DFT results

When Ta₂ZnSe₆ in P4₂/mnm is calculated with SevenNet-0 (machine-learned potential), the frequency of the lowest Γ-point optical mode (negative values denote imaginary frequencies) is -40.08 cm^-1.
When SnFeRuZr in F4̄3m is calculated with LDA, the frequency of the lowest Γ-point optical mode (negative values denote imaginary frequencies) is 198.2 cm^-1.
When Sn₂NbZrSb₂ in P4mm is calculated with HSE12, the frequency of the lowest Γ-point optical mode (negative values denote imaginary frequencies) is 85.11 cm^-1.
When MgSr₂As₂ in Cmc2₁ is calculated with PBEsol, the frequency of the lowest Γ-point optical mode (negative values denote imaginary frequencies) is 76.00 cm^-1, the mean κ_lat (T = 300 K) is 2.451 W m-1 K-1 and the directionally averaged lattice thermal conductivity at 300 K without isotope scattering is 2.466 W m-1 K-1.